Simulation summary

a Hf<sub>2</sub>Zr<sub>2</sub>Os<sub>2</sub>PdPtSb<sub>4</sub>(001) slab (space group Pmm2) was studied in r2SCAN (remark: may be polar), where its surface energy equals 1.56 J/m^2.

Within r²SCAN+rVV10, YGe<sub>2</sub>Si (space group Cmcm) is found to have a spin polarization of the current (negative for minority spin) of 0.00 %, a Fermi velocity (RMS average) of 8.35 10⁵ m/s, a min. plasma freq. over all directions of 2.87 eV, a resistivity × mean free path (ρλ) of 16.2 10⁻¹⁶ Ω m², a resistivity–mean free path product along the most favorable axis of 11.9 10⁻¹⁶ Ω m² and a worst-axis ρλ product of 39.1 10⁻¹⁶ Ω m².